PET-OMAD-S (machine-learned potential) predicts that a neutral missing Rb atom (v(Rb)) in Cd2KRbAs2 (P-3m1) (24-atom cell, μ_i = μ_i(pure element)) has an E_form of 1.91 eV.
GGA-PBEsol predicts that a neutral missing As atom (v(As)) (site 3 of 4) in Al3As2Sb (Pm) (48-atom cell, μ_i = μ_i(pure element)) has an E_form of 3.80 eV.
HSE gives a neutral N interstitial in Zr10In3Bi3 (P-62m) (32-atom cell, from the pure elements) (remark: doubtful: it includes the strain energy of another functional's geometry) an E_form of -3.61 eV.
PET-MAD-S 1.6 (machine-learned potential) gives a neutral missing Rh atom (v(Rh)) (site 2 of 2) in RhBa2 (P-3m1) (barium-rich, 36 atoms/cell) an E_form of -0.40 eV.
LDA predicts that a neutral interstitial H atom (H(i)) in Zn2Ti3N (P4132) (24-atom cell, μ_i = μ_i(pure element)) (remark: doubtful: it includes the strain energy of another functional's geometry) has an E_form of -0.64 eV.
PET-OMat-S (machine-learned potential) predicts that a neutral Ni vacancy (site 1 of 3) in Y2Ni4CuAs3 (P-4m2) (30-atom cell, from the pure elements) has an E_form of 0.68 eV.
LDA gives a neutral missing Pb atom (v(Pb)) in PbLa2I2 (R-3m) (35-atom cell, μ_i = μ_i(pure element)) (remark: doubtful: it includes the strain energy of another functional's geometry) an E_form of 2.82 eV.
r2SCAN+SOC predicts that a neutral Pd interstitial in Pd8AuSn6 (R-3) (30-atom cell, from the pure elements) (remark: doubtful: it includes the strain energy of another functional's geometry) has an E_form of -0.73 eV.
HSE predicts that a neutral Se vacancy (site 2 of 2) in La5AlSe8 (I-4) (28-atom cell, from the pure elements) (remark: doubtful: it includes the strain energy of another functional's geometry) has an E_form of 4.06 eV.
r2SCAN+rVV10 predicts that a neutral missing Cu atom (v(Cu)) in CuFeHf2 (Fm-3m) (32-atom cell, μ_i = μ_i(pure element)) (remark: doubtful: it includes the strain energy of another functional's geometry) has an E_form of 1.45 eV.
SOGGA11 predicts that a neutral interstitial F atom (F(i)) in Bi2Sb2SeTe5 (C2/m) (30-atom cell, μ_i = μ_i(pure element)) (remark: doubtful: it includes the strain energy of another functional's geometry) has an E_form of -1.47 eV.
r²SCAN gives a neutral Te vacancy (site 1 of 5) in Zn6SeTe5 (Pm) (24-atom cell, from the pure elements) an E_form of 3.66 eV.
rVV10 gives a neutral Se vacancy (site 5 of 8) in WMo2VSe8 (P3m1) (36-atom cell, from the pure elements) an E_form of 2.79 eV.
optB88-vdW gives a neutral Ta interstitial (Ta(i)) in W3TaS3Se5 (Cm) (24-atom cell, μ_i = μ_i(pure element)) (remark: doubtful: it includes the strain energy of another functional's geometry) an E_form of 1.91 eV.
GGA-PBEsol gives a neutral Zr-on-Pd antisite (Zr(Pd)) in PdZr2S4 (I41/amd) (28-atom cell, μ_i = μ_i(pure element)) an E_form of -0.85 eV.
HSE gives a neutral Nb-on-Pt antisite (site 4 of 4) in Zr2NbPt9 (P4/mmm) (24-atom cell, from the pure elements) (remark: doubtful: it includes the strain energy of another functional's geometry) an E_form of 0.27 eV.